Computed values

## gas-phase dissociative electron attachment e⁻ + Al(vinyl)3 → Al(vinyl)2⁻ + C2H3
B2GP-PLYP-D3(BJ)//ωB97X-D3(BJ) results
remark: not checked against measurements
thermochemical threshold energy at 0 K: 2.87 eV

## reaction Al(CH3CH(CH2)CH3)(dmap)* → Al(dmap)* + CH3CH(CH2)CH3* on Al-terminated θ-CuAl2(001), dmap: 1-dimethylamino-2-propoxide
rev-vdW-DF2 results
remark: this method puts whole depositions too far uphill
reaction energy (each species adsorbed separately): 0.32 eV

## α-quartz SiO2 in P3221, Ga–B complex (Ga_Si–B_Si), charge -1, spin 1/2, about C1 symmetry, nucleus: Si with 4 O at 1.60 to 1.63 Å, 3.17 Å from the atom with the most spin
HSE06 results
net spin on the atom (in its Voronoi cell): -0.001 electrons
net p spin on the atom (in its PAW sphere): -0.001 electrons

## Br2 adsorbed on TiN(111) terminated by a NH monolayer that continues the N sublattice, coverage 1.08 per nm², reacted: split into Br (on Ti) and Br (unbound), 1 Br-Br bond opened
rev-vdW-DF2 results
remark: not checked against measurements; an idealized termination
reactive adsorption energy from the gas (negative if exothermic): -2.10 eV

## amorphous indium zinc oxide with an atomic In:Zn ratio of 5:1, In atom (with a share of the trapped electrons; neighbours O at 2.16, 2.18, 2.18, 2.27 and 2.30 Å; nearest metal In at 3.08 Å; 2.84 Å from the defect) at interstitial H (charge -1; as a hydroxyl; nearest metals In at 2.7 Å, In at 2.8 Å, In at 2.8 Å, In at 2.8 Å and In at 2.9 Å)
LAK ΔSCF on r²SCAN geometries results
remark: not checked against measurements; a learned potential made the glass; metals trap two of the electrons, and in HSE06 such forms are almost never as stable as charge +1; includes a lasting rearrangement of the glass; without the cell's charged background, about 0.2 eV higher per unit of positive charge
core-level In 3d binding-energy shift (relative to its element's mean in the defect-free film): -0.11 eV

## Si-H cleavage by HF2⁻(aq) in Si(SiH3)2(OH)-H (cluster model for Si), associative pathway, 3 additional explicit waters, etchant concentration 1 mol/L
ωB97M-V/SMD//B3LYP-D4 results
remark: this method missed its lab check
Gibbs energy of the reactant complex relative to the separated reactants (25 °C): 16.9 kJ/mol
Gibbs energy of the first transition state relative to the separated reactants (Si-F forms, 25 °C): 50.7 kJ/mol
Gibbs energy of the intermediate relative to the separated reactants (adduct, 25 °C): 31.9 kJ/mol
Gibbs energy of the second transition state relative to the separated reactants (Si-H breaks and H transfer, 25 °C): 48.8 kJ/mol
Gibbs energy of the product complex relative to the separated reactants (25 °C): -60.0 kJ/mol

## ordered Hf0.5Zr0.5O2 in Pc, Hf vacancy (V_Hf), polar orthorhombic phase, Hf and Zr in alternate (001) planes, charge -1, spin 1/2, about C1 symmetry, nucleus: Zr with 7 O at 1.98 to 2.29 Å, 4.63 Å from the atom with the most spin
DD-PBE0 on HSE06 geometries results
remark: the state is in doubt; the isotropic part lacks core polarization
axial ⁹¹Zr hyperfine coupling b (A∥ = a + 2b): -0.69 MHz

## tetragonal (P42/nmc) HfO2 with Mg on 9.38% of the cation sites and compensating vacancies on 4.69% of the O sites, stress-free, one quasi-random Hf29Mg3O61 cell
HSE06 on r²SCAN+rVV10 geometries results
remark: the same calculation in r2SCAN+rVV10 missed its lab check; the tetragonal cell is distorted, and is tetragonal only on average; nearer to cubic than to tetragonal
energy relative to the polar Pca21 phase: -25.3 meV per formula unit